DFT results

At the PBEsol ΔSCF on r2SCAN geometries level, an O–O defect pair (Oᵢ–Oᵢ) in monoclinic ZrO₂ (charge -2, atom: Zr with 9 O at 2.08 to 2.74 Å, 2.1 Å from the defect) (remark: such values missed their lab check, which had only other elements) shows a Zr 3d BE shift vs. pristine crystal of -0.57 eV.
At the scalar-relativistic Hartree-Fock level, an isolated neutral Ga–Bi atom pair (lowest electronic state found, relative to the separate atoms) (remark: not checked against measurements) shows an interaction energy ΔE_int at 0.35 Å of 8928.8 eV, an interaction energy ΔE_int at 0.4 Å of 6164.8 eV, an interaction energy ΔE_int at 0.45 Å of 4369.1 eV, an interaction energy ΔE_int at 0.5 Å of 3123.3 eV, an interaction energy ΔE_int at 0.6 Å of 1657.3 eV and an interaction energy ΔE_int at 0.7 Å of 949.2 eV.
According to HISS + transition-state theory with r2SCAN prefactors, hydrogen interstitial defect in a-In-Ga-O, In/Ga = 1/2 (180-atom sample no. 5) (remark: a learned potential made the glass; the activation energy is too high, to judge by measurements) has a log₁₀(D / cm² s⁻¹) at 100 °C for EF = E_CBM, including trapping at q = -1 of -19.6, a log₁₀(D / cm² s⁻¹) at 200 °C for EF = E_CBM, including trapping at q = -1 of -15.7, a log₁₀(D / cm² s⁻¹) at 300 °C for EF = E_CBM, including trapping at q = -1 of -13.2 and a log₁₀(D / cm² s⁻¹) at 400 °C for EF = E_CBM, including trapping at q = -1 of -11.3.
At the rev-vdW-DF2 level, a 3-layer stack of MoSi2N4 in AbBcBbA CaAbAaC AbBcBbA stacking (sites lettered from the bottom, anions in capitals) (remark: not checked against measurements) shows a difference in mean electrostatic potential at the atomic sites (layer 2 minus layer 1, counted from the bottom) of -128.3 mV and a difference in mean electrostatic potential at the atomic sites (layer 3 minus layer 2, counted from the bottom) of 128.3 mV.
At the HSE06 on r2SCAN geometries level, an O atom (bonded to 2 Ga and 1 Zn at 1.82 to 1.98 Å) (the lower in coupling of 2 such) in amorphous gallium zinc oxide with an atomic Ga:Zn ratio of 1:2 (defect-free, quenched sample 1) (remark: such values missed their lab check; a learned potential made the glass) shows a ¹⁷O quadrupole coupling constant (C_Q) of 4.78 MHz.
At the optB88-vdW//rev-vdW-DF2 level, the reaction Ti(CH3CH(CH2)CH3)(N(CH3)2)2Cl* → Ti(N(CH3)2)2Cl* + CH3CH(CH2)CH3* on Al-terminated Al3Ti(110) (remark: this method puts whole depositions too far uphill) shows a reaction energy E_rxn, non-interacting separate adsorbates of -0.44 eV.
At the harmonic transition-state theory on rev-vdW-DF2 level, CH₃NHCH₂(ads) → CH₃NHCH(ads) + H(ads) on Si-terminated RhSi(011) (MnP type, axes b < a < c) (remark: this method missed its lab check on barriers) shows a log10(kf/s⁻¹) at 200 °C of 7.5, a log10(kf/s⁻¹) at 300 °C of 8.6, a log10(kf/s⁻¹) at 400 °C of 9.4 and a log10 of the reverse rate coefficient in s⁻¹ per surface site at 300 °C, for unit coverages of the reacting species of 9.7.
According to rev-vdW-DF2 on r2SCAN+rVV10 geometries, one K atom on a free-standing pristine SnS₂ monolayer with the octahedral 1T structure (remark: not checked against measurements; may not be converged) has an out-of-plane migration barrier through the layer from the landing site of 4.50 eV.